DFT results

## RuCo (R-3m)
BLYP results
remark: not the ground state
density of states within about 0.2 eV of the Fermi level: 1.333 states/eV per atom
mean Fermi velocity: 4.248 10⁵ m/s
spin polarisation near the Fermi level: -15.60 %
largest spin moment on one atom: 1.080 μB

## hexagonal close-packed Ir
DFT-PBE results
density of states within about 0.2 eV of the Fermi level: 1.147 states/eV per atom

## Ag2Li (P2/m)
revTPSS results
density of states within about 0.2 eV of the Fermi level: 0.247 states/eV per atom

## Sb (P63/mmc)
SCAN results
remark: doubtful
density of states within about 0.2 eV of the Fermi level: 0.444 states/eV per atom

## ZnFe3C (Pm-3m), +0.8% biaxial strain in the (001) plane
DFT-r2SCAN results
density of states within about 0.2 eV of the Fermi level: 0.779 states/eV per atom
spin polarisation near the Fermi level: -61.69 %
largest spin moment on one atom: 2.462 μB

## ReWS4 (P-6m2)
DFT (LDA) results
density of states within about 0.2 eV of the Fermi level: 0.584 states/eV per atom

## B2 CoFe (Pm-3m)
MS2 results
density of states within about 0.2 eV of the Fermi level: 0.472 states/eV per atom
mean Fermi velocity: 5.270 10⁵ m/s
spin polarisation near the Fermi level: -39.37 %
largest spin moment on one atom: 2.953 μB
measured: ordered moment = 3 μB (B2, for Fe, ordered alloy, approximate value, polarised neutron diffraction)

## RuWO4 (Cmmm), +2.4% biaxial strain in the (001) plane, other dimensions held
DFT-PBEsol results
density of states within about 0.2 eV of the Fermi level: 0.478 states/eV per atom

## Zr2Ti3N5 (I4/mmm)
DFT-r2SCAN results
density of states within about 0.2 eV of the Fermi level: 0.418 states/eV per atom

## AlCu2Pt (P2/m)
DFT-PBE results
density of states within about 0.2 eV of the Fermi level: 0.345 states/eV per atom
mean Fermi velocity: 6.461 10⁵ m/s

## NbTiHfN3 (P3m1), -2.4% biaxial strain in the (0001) plane
DFT-r2SCAN results
density of states within about 0.2 eV of the Fermi level: 0.383 states/eV per atom

## Ge2SiC (P3m1)
GFN1-xTB (tight binding) results
density of states within about 0.2 eV of the Fermi level: 0.453 states/eV per atom
mean Fermi velocity: 5.226 10⁵ m/s

## CuZr3 (Pm-3m), -1.5% uniaxial strain along [111]
revPBE results
density of states within about 0.2 eV of the Fermi level: 1.282 states/eV per atom
mean Fermi velocity: 2.770 10⁵ m/s
energy relative to the unstrained cell: 1.181 meV/atom
uniaxial stress, positive in tension: -1.160 GPa

## Ag (R-3m)
DFT-PBEsol results
density of states within about 0.2 eV of the Fermi level: 0.275 states/eV per atom
energy relative to the P63/mmc structure: 1.60 meV/atom

## Al4Pt2Ru2Mo (P3m1)
rSCAN results
remark: doubtful: the average over energy may be far from the value at the Fermi level itself, and can even change the other way
density of states within about 0.2 eV of the Fermi level: 0.669 states/eV per atom

## Mo2Ta2HfC5 (C2/m), +3% shear strain between [100] and [010]
DFT-r2SCAN results
density of states within about 0.2 eV of the Fermi level: 0.285 states/eV per atom

## K (Im-3m)
DFT-PBE results
density of states within about 0.2 eV of the Fermi level: 0.654 states/eV per atom
mean Fermi velocity: 9.053 10⁵ m/s
shear modulus (Hill average): 2.86 GPa
Young's modulus (Hill average): 7.54 GPa
elastic constant C11: 9.16 GPa
elastic constant C12: 5.87 GPa
measured: shear modulus = 1.3 GPa (bcc), Young's modulus = 3.52 GPa, C11 = 3.7 GPa (300 K), C12 = 3.14 GPa (bcc, single crystal, 298 K)

## cubic perovskite SrCoO3 (Pm-3m), +1% biaxial strain in the (001) plane
DFT-PBEsol results
density of states within about 0.2 eV of the Fermi level: 0.671 states/eV per atom
spin polarisation near the Fermi level: -74.58 %
largest spin moment on one atom: 1.779 μB
energy relative to the unstrained cell: 1.597 meV/atom
mean in-plane stress, positive in tension: 2.431 GPa
measured: unstrained SrCoO3 (cubic perovskite, Pm-3m): ordered moment = 2.1 μB (polycrystal, for Co, electrochemical synthesis)

## MoTiH (Cm), -2.4% biaxial strain in the (100) plane
PBE+D2 results
density of states within about 0.2 eV of the Fermi level: 0.729 states/eV per atom
mean Fermi velocity: 3.482 10⁵ m/s

## NbP (P63/mmc), started as NiAs type
DFT (LDA) results
density of states within about 0.2 eV of the Fermi level: 0.401 states/eV per atom
energy relative to the I41md structure: 54.23 meV/atom

## GaCr3B4 (Pmmm), +1.2% biaxial strain in the (001) plane
revTPSS results
density of states within about 0.2 eV of the Fermi level: 0.540 states/eV per atom
energy relative to the unstrained cell: 4.037 meV/atom
mean in-plane stress, positive in tension: 6.498 GPa

## AlGa2SbN2As2 (P3m1)
DFT-PBE results
density of states within about 0.2 eV of the Fermi level: 0.200 states/eV per atom

## MoNbN2 (P-6m2)
DFT (LDA) results
density of states within about 0.2 eV of the Fermi level: 0.384 states/eV per atom

## WNbTe4 (P-6m2), +3.6% uniaxial strain along [1-100]
rev-vdW-DF2 results
density of states within about 0.2 eV of the Fermi level: 0.563 states/eV per atom
energy relative to the unstrained cell: 9.768 meV/atom
uniaxial stress, positive in tension: 3.480 GPa